First-principles data

SiH3CH3 on Si-terminated TaSi2(10-12) with 6.5 I atoms per nm² preadsorbed, periodic surface cell of 1.53 square nanometres | rev-vdW-DF2 (remark: the surface itself rearranges; an adsorbed state may be short-lived) | C-H bond length within the adsorbate: 1.10 Å | C-Si bond length within the adsorbate: 1.88 Å | longest Si-H bond length within the adsorbate: 1.50 Å
CH4 adsorbed on Ru/Si-terminated CsCl-type RuSi(110) precovered with 8.2 CH3 per nm², 0.97 nm² cell | rev-vdW-DF2 (remark: the surface itself rearranges) | C-H bond length within the adsorbate: 1.10 Å